Calculations on the reaction Ru(C2H5)(Cp)* → Ru(C2H5)* + (Cp)* on Ru(10-11) with rev-vdW-DF2 (remark: this method missed its lab check; an adsorbate's ring lies on the surface, and has nearly left its metal; the barrier may be too low, as DFT didn't follow the whole path) yield an intrinsic activation energy of the surface step, from the adsorbed reactant of 0.13 eV. Calculations on N bound to the Ni vacancy in Ni2Al3 (space group P-3m1) (nearest neighbors of N: 4 Al) with r2SCAN yield a QTAIM atomic charge q(N) of -2.41 e and a N Bader volume of 17.2 Å^3. Calculations on interstitial H near the interface of Al2O3 on Al0.25Ga0.75N(0001) (4.6 Å into the amorphous Al2O3 from interface 2, the N face, (000-1), of Al0.25Ga0.75N against Al2O3, bonded to 1 O at charge +1, bonded to 2 Al at charge -1) with r2SCAN (remark: one site in one model; shallow levels aren't counted; its depth differs with its charge) yield a most stable defect charge state with the Fermi energy at the valence-band maximum of Al0.25Ga0.75N of 1 e and an equilibrium charge state with EF at the conduction band edge of Al0.25Ga0.75N of -1 e. Calculations on the (O_P + Si_Ga) complex in GaP (gallium phosphide) (charge 0, atom: Ga with 1 O at 1.97 Å and 3 P at 2.33 to 2.45 Å, 2.0 Å from the defect) with PBEsol ΔSCF on r2SCAN geometries (remark: such values missed their lab check, which had only other elements; one k-point can split like atoms by about 0.3 eV) yield a Ga 2p XPS chemical shift relative to the defect-free host of 0.33 eV. Calculations on Re at the Σ5 (001) twist grain boundary in fcc Rh (one solute atom per 0.72 nm²) with r2SCAN (remark: only its sign was checked against measurements) yield a change in ideal work of separation per segregant atom, Rice-Wang thermodynamic model, segregant at its most favourable site on either fracture surface (negative if embrittling) of -0.18 eV and a work of separation with solute minus that without, per area (solute at the most stable site of either fracture surface) of -0.04 J m-2. With HSE06, we obtain for interstitial H near the HfO2/Si(001) interface (0.1 Å into the amorphous HfO2 from interface 2, the lower (001) face of Si against HfO2, bonded to 1 O at charge +1, bonded to 1 H at charge -1, Fermi level at the VBM of Si, against H2 molecules) (remark: one site in one model; its depth differs with its charge; not checked against measurements) a formation energy (q = +1) of -0.68 eV. With LAK on r2SCAN geometries, we obtain for an O atom (bonded to 3 In; to 3 In and 1 Zn without the defect; 1.99 Å from the defect) at interstitial H (charge +1; as a hydroxyl; nearest metals Ga at 2.4 Å, In at 2.5 Å, Zn at 2.6 Å, Zn at 2.7 Å and In at 3.2 Å) in amorphous InGaZnO_x (In/Ga/Zn molar ratio 2/1/3) (remark: such values missed their lab check; a learned potential made the glass; includes a lasting rearrangement of the glass) a NQCC C_Q for ¹⁷O of 2.96 MHz. With ωB97M(2)//PBE0-D3(BJ), we obtain for the gas-phase reaction CH2CHNCCH2 → CH2CNH + C2H2 (remark: the same calculation in ωB97M-V missed its lab check on main-group barriers) a single-step activation enthalpy at 298 K of 364.5 kJ/mol. Calculations on a Ga atom (bonded to 4 O; 3.17 Å from the defect) at interstitial H (charge +1; as a hydroxyl; nearest metals Ga at 2.3 Å, Ga at 2.6 Å, In at 2.7 Å, Zn at 3.0 Å and Ga at 3.2 Å) in amorphous InGaZnO_x (In/Ga/Zn molar ratio 1/4/1) with HSE06 on r2SCAN geometries (remark: such values missed their lab check; a learned potential made the glass) yield a C_Q (e²qQ/h) of ⁷¹Ga of -18.0 MHz. With LAK on r2SCAN geometries, we obtain for an O atom (bonded to 3 In and 1 Zn; to 2 In and 1 Zn without the defect; 2.90 Å from the defect) at interstitial H (charge -1; as H on metal; nearest metals In at 1.8 Å, In at 2.7 Å, Zn at 2.8 Å, Zn at 2.9 Å and Zn at 3.5 Å) in amorphous InGaZnO_x (In/Ga/Zn molar ratio 2/1/1) (remark: such values missed their lab check; a learned potential made the glass; usually not the lowest form at this charge) a NQCC C_Q for ¹⁷O of 3.64 MHz. With r2SCAN+rVV10//rev-vdW-DF2, we obtain for the reaction Zn(iPr-amd)(C2H5)* → Zn(iPr-amd)* + C2H5* on Co(0001) (iPr-amd: N,N'-diisopropylacetamidinate) (remark: this method puts whole depositions too far uphill) an energy change of the surface reaction, each species adsorbed on its own of -0.36 eV. With a mean-field microkinetic model on rev-vdW-DF2 (worse than guessing on published processes), we obtain for thermal ALD of NiAl on Al/Ni-terminated NiAl(110) from Ni(dmap)2, then Al(C2H5)3 (doses: 10 Pa for 2 s then 100 Pa for 10 s, with 5 s purges, dmap: 1-dimethylamino-2-propoxide) (remark: this model missed its lab check; growth from the precursor alone may be false; the model has no sink for the precursor's carbon, so any that stays limits growth; no growth of NiAl, with solid Al2O3 favoured; that may be false, as this functional puts deposition too far uphill; a gap in growth may be false, as a full layer can jam in the model) a net Al GPC at 300 °C of 0.099 atoms/nm² and a net Ni GPC at 300 °C of 0.00 atoms/nm². With optB86b-vdW on r2SCAN geometries, we obtain for dissolved V in MoC (space group P-6m2) (rich limits set by the pure elements or spontaneous vacancies, ignoring other compounds) (remark: not checked against measurements) a Mo-rich equilibrium activation enthalpy of interstitial diffusion, with its most stable site as the zero of energy of 7.90 eV and a C-rich equilibrium activation enthalpy of interstitial diffusion, with its most stable site as the zero of energy of 8.35 eV. With HSE06 on r2SCAN geometries, we obtain for GaP (space group F-43m) doped with Si to 1.5×10²¹ cm⁻³ (6.25% substitution of P) (without spin-orbit coupling, periodic arrangement of neutral dopant atoms, undoped bulk r2SCAN cell dimensions) (remark: this method missed its lab check) a theoretical ΔEg on doping (host-like band edges) of -0.230 eV. Calculations on Y on Ge's site in α-quartz GeO2 (space group P3121) (net spin 1 μB at charge 0 and 0 μB at charge -1) with DD-r2SCAN + one-dimensional multiphonon theory with HSE06 coupling (remark: the same atoms are lower as another defect; one vibration describes it poorly; from an extrapolated curve; other routes probably dominate; such values missed their lab check badly, and real capture can be far faster) yield a hole capture cross section by direct multiphonon emission at room temperature for the defect in charge state -1 of 4.3e-20 cm². With RPBE//r2SCAN+rVV10, we obtain for the reaction N2H4 → NHNH2* + H* (dissociative adsorption) on m-ZrO2(-111) surface, adsorbate-free (1.33 nm² surface cell) (remark: r2SCAN+rVV10 missed its lab check on barriers; a higher saddle may lie on the way) an activation energy Ea measured from the adsorbed state of 0.87 eV, a saddle-point energy relative to the reactant asymptote of 0.03 eV and an activation energy of the backward reaction of 0.25 eV.